formula, space group, theory, calculated band-gap energy [eV]
rhombohedral Cs2SBr3I3, "R3m, no. 160", PBE0@PBE, 2.39
NaBiZrTiO6, Cm, revPBE, 3.19